[r²SCAN+rVV10] amorphous InGaZnO4 with 6.9 OH/nm², band of the C-C stretch of CH3 bonded to C (mixed with the rock of CH3 bonded to C; the lower in wavenumber of 2 such; 2 modes per cell) at the reacting site after the step O-H* + Si(OEt)4 → O-Si(OEt)3* + EtOH, simulation cell of 1.2 nm² (remark: one small patch, and a learned potential made the glass; the product may have lower forms): average length of the stretching bonds = 1.512 angstrom, interatomic force constant along the bond axis, from the Cartesian Hessian = 19.5 eV/Å², band composition (share of the assigned motion) = 36 %
[r²SCAN+rVV10] hydroxylated m-HfO2(-111) with 2.3 terminal and 2.3 bridging OH groups per nm², band of the O-H stretch of OH bonded to Hf (one mode per cell) at the reacting site before the step O-H* + SiCl4 → O-SiCl3* + HCl, simulation cell of 1.3 nm²: average length of the stretching bonds = 0.961 angstrom, interatomic force constant along the bond axis, from the Cartesian Hessian = 49.7 eV/Å²
[r²SCAN+rVV10] otherwise H-terminated Si(110), band of the Si-H stretch of SiH bonded to three Si (4 modes per cell) at the reacting site after the step SiCl4(g) → SiCl3* + Cl* (at two bonded surface atoms (bare Si and bare Si)), simulation cell of 1.3 nm² (remark: the product may have lower forms): average length of the stretching bonds = 1.487 angstrom, interatomic force constant along the bond axis, from the Cartesian Hessian = 16.4 eV/Å²
[r²SCAN+rVV10] hydroxylated α-Al2O3(0001), with 15.3 bridging OH per nm², band of the symmetric Mo-O stretch of O bonded to two Al and Mo (mixed with the skeletal bend at Al bonded to six O; bend of OH bonded to two Al; one mode per cell) at the reacting site before the step O-H* + (O)2MoF4* → (O)3MoF3* + HF (earlier: MoF6 binds at O-H and loses F as HF, then the grafted group loses F as HF to another O-H), 1.4 nm² cell: average length of the stretching bonds = 1.847 angstrom, interatomic force constant along the bond axis, from the Cartesian Hessian = 18.0 eV/Å², band composition (share of the assigned motion) = 31 %
[r²SCAN+rVV10] alpha-cristobalite SiO2 (101) surface carrying 4.9 × 10¹⁴ single silanols/cm², band of the Si-O stretch of OH bonded to Hf and Si (one mode per cell) at the reacting site after the step O-HfCl3* + H2S → O-HfCl2(SH)* + HCl (earlier: HfCl4 binds at O-H and loses Cl as HCl), simulation cell of 1.6 nm² (remark: the product may have lower forms): average length of the stretching bonds = 1.677 angstrom, interatomic force constant along the bond axis, from the Cartesian Hessian = 18.5 eV/Å²
[r²SCAN+rVV10] hydroxylated hexagonal La2O3(0001) surface with 10.0 OH/nm², band of the O-H stretch of OH bonded to three La (3 modes per cell) at the reacting site before the step O-H* + HfCl4 → O-HfCl3* + HCl, simulation cell of 1.2 nm² (remark: one of several forms of this termination): average length of the stretching bonds = 0.961 angstrom, interatomic force constant along the bond axis, from the Cartesian Hessian = 50.3 eV/Å²
[rev-vdW-DF2] Ir(111) with no preadsorbed species, band of the symmetric C-H stretch of CH3 bonded to N (5 modes per cell) at the reacting site after the step Ti(NMe2)4 → Ti(NMe2)3* + NMe2*, simulation cell of 1.0 nm² (remark: the product may have lower forms): average length of the stretching bonds = 1.111 angstrom
[rev-vdW-DF2] (0001)-oriented β-Si3N4 with 6.0 NH2 and 6.0 NH surface species per nm², band of the Si-N stretch of NH2 bonded to Si (mixed with the motion of the slab's own bonds; 2 modes per cell) at the reacting site after the step N-H* + RuCp2 → N-Ru(C5H5)* + CpH, simulation cell of 1.5 nm² (remark: the product may have lower forms): average length of the stretching bonds = 1.726 angstrom
[PBEsol] Ru(0001) with no preadsorbed species, band of the antisymmetric N-H stretch of NH2 bonded to two Ru (2 modes per cell) at the reacting site after the step N2H4 → NH2* + NH2* (N2H4 dissociates at its N-N bond), simulation cell of 1.0 nm² (remark: the product may have lower forms): average length of the stretching bonds = 1.027 angstrom
[PBEsol] Rh(111) with no preadsorbed species, band of the symmetric Rh-C stretch of CH2 bonded to C and two Rh (mixed with the skeletal bend at CH2 bonded to C and two Rh; skeletal bend at Rh bonded to C and 9 Rh; one mode per cell) at the reacting site before the step Et* + H* → C2H6 (earlier: C2H6 dissociates at a bond to H), simulation cell of 1.0 nm²: average length of the stretching bonds = 2.122 angstrom
[rev-vdW-DF2] Cl-terminated Ge(100)-(2×1) (one Cl per dimer atom), band of the Ge-Cl stretch of Cl bonded to Ge (8 modes per cell), simulation cell of 1.3 nm²: average length of the stretching bonds = 2.171 angstrom
[r²SCAN+rVV10] Mo(110) with no preadsorbed species, band of the C-H stretch of CH bonded to two C and N (2 modes per cell) at the reacting site after the step SiH3(NiPr2) → SiH3* + NiPr2*, simulation cell of 1.1 nm² (remark: the product may have lower forms): average length of the stretching bonds = 1.123 angstrom, interatomic force constant along the bond axis, from the Cartesian Hessian = 20.4 eV/Å²
[r²SCAN+rVV10] adsorbate-free Si0.5Ge0.5(001)-2×1, band of the symmetric C-H stretch of CH3 bonded to Si (one mode per cell) at the reacting site after the step SiH3CH3(g) → SiH2CH3* + H* (at the two atoms of one dimer (bare Si and bare Si)), simulation cell of 2.5 nm² (remark: the product may have lower forms): average length of the stretching bonds = 1.094 angstrom, interatomic force constant along the bond axis, from the Cartesian Hessian = 30.2 eV/Å²